Calculated properties

When a pair of carbon and hydrogen interstitials in Cu (No. 225) (pair at 4.38 Å in a cell of 108 lattice sites, no bridging host atoms, 6 Cu in the first shell of C, 6 in that of H) is calculated with r²SCAN (remark: not checked against measurements), the binding energy (positive if they attract) is 0.007 eV.

When single Ta atom on freestanding 1H-MoTe2 monolayer with one Te vacancy in the top Te layer is calculated with RPBE on r2SCAN+rVV10 geometries (remark: the same calculation in r2SCAN+rVV10 missed its lab check), the binding energy (at its deepest site, against the free atom, positive if bound) is 6.18 eV, the energy relative to the free atom (at the transition state for passing through) is -3.88 eV, the energy relative to an adatom on the pristine sheet (at its deepest site) is -4.51 eV and the energy relative to an adatom on the pristine sheet (at the transition state for passing through) is -2.22 eV.

When single ruthenium adatom on suspended monolayer HfSe2 (1T polytype) without defects is calculated with HSE06+rVV10 on r2SCAN+rVV10 geometries (remark: the same calculation in r2SCAN+rVV10 missed its lab check; may not be converged), the binding energy (at its deepest site, against the free atom, positive if bound) is 4.09 eV and the energy relative to the free atom (at the transition state for passing through) is -2.16 eV.

When the Mn-F complex (substitutional Mn and off-center substitutional F on two Al sites) in Al (No. 225) (supercell, N_sites = 108) is calculated with PBEsol on rescaled r2SCAN geometries (remark: the same calculation in r2SCAN missed its lab check on indium's pairs in Cu and Ag; takes r2SCAN's k-mesh correction, which is too large for this functional; may include binding to the vacancy beside F; may not be converged with the k-mesh), the binding energy (of the most stable configuration found, positive if they attract) is 0.103 eV.

When lone tungsten adatom on suspended monolayer 1H-MoSe2 with a molybdenum monovacancy is calculated with HSE06+rVV10 on r2SCAN+rVV10 geometries (remark: the same calculation in r2SCAN+rVV10 missed its lab check), the binding energy (at its deepest site, against the free atom, positive if bound) is 14.73 eV and the energy relative to an adatom on the pristine sheet (at its deepest site) is -13.17 eV.

We ran RPBE on r2SCAN+rVV10 geometries on isolated Sc atom on substrate-free 1H-WSe2 single layer with a through-thickness Se divacancy, one Se atom missing from each face at the same lateral site (remark: the same calculation in r2SCAN+rVV10 missed its lab check) and found that its binding energy (at its deepest site, against the free atom, positive if bound) is 3.40 eV, its energy relative to the free atom (at the transition state for passing through) is -0.33 eV, its energy relative to an adatom on the pristine sheet (at its deepest site) is -2.49 eV and its energy relative to an adatom on the pristine sheet (at the transition state for passing through) is 0.58 eV.

When one Pt atom on free-standing monolayer 1T-HfSe2 with two Se vacancies, one in each face and as close as they can be is calculated with r2SCAN+rVV10 (remark: this method missed its lab check; the empty opening is metastable), the binding energy (at its deepest site, against the free atom, positive if bound) is 7.80 eV, the energy relative to bulk Pt (at its deepest site) is -1.69 eV and the energy relative to an adatom on the pristine sheet (at its deepest site) is -3.22 eV.

When one Pb atom on unsupported monolayer h-BN with a di-vacancy defect is calculated with HSE06+rVV10 on r2SCAN+rVV10 geometries (remark: the same calculation in r2SCAN+rVV10 missed its lab check), the binding energy (at its deepest site, against the free atom, positive if bound) is 6.33 eV, the energy relative to the free atom (at the transition state for passing through) is -4.05 eV, the energy relative to an adatom on the pristine sheet (at its deepest site) is -5.82 eV and the energy relative to an adatom on the pristine sheet (at the transition state for passing through) is -3.55 eV.

We ran rev-vdW-DF2 on r2SCAN+rVV10 geometries on an Mn adatom on suspended graphene with a V4 vacancy (a C atom plus its three nearest neighbours) (remark: the same calculation in r2SCAN+rVV10 missed its lab check) and found that its binding energy (at its deepest site, against the free atom, positive if bound) is 3.23 eV and its energy relative to an adatom on the pristine sheet (at its deepest site) is -3.03 eV.

We ran HSE06+rVV10 on r2SCAN+rVV10 geometries on Nb adatom on a free-standing 1T-HfSe2 monolayer containing a single top-layer Se vacancy (remark: the same calculation in r2SCAN+rVV10 missed its lab check) and found that its binding energy (at its deepest site, against the free atom, positive if bound) is 4.86 eV.

We ran r²SCAN on the H-O pair, with H interstitial and O substituting off-center for Ir, in Ir (No. 225) (pair at 2.13 Å in a cell of 108 lattice sites, no bridging host atoms, 2 Ir in the first shell of H, 3 in that of O) (remark: not checked against measurements; may include binding to the vacancy beside O) and found that its binding energy (positive if they attract) is 0.782 eV.

When isolated Na atom on substrate-free single-layer h-BN with a 21.8° misorientation tilt boundary of pentagons and heptagons having homonuclear N-N bonds is calculated with rev-vdW-DF2 on r2SCAN+rVV10 geometries (remark: the same calculation in r2SCAN+rVV10 missed its lab check), the binding energy (at its deepest site, against the free atom, positive if bound) is 0.19 eV, the energy relative to the free atom (at the transition state for passing through) is 5.16 eV, the energy relative to an adatom on the pristine sheet (at its deepest site) is -0.04 eV and the energy relative to an adatom on the pristine sheet (at the transition state for passing through) is 5.31 eV.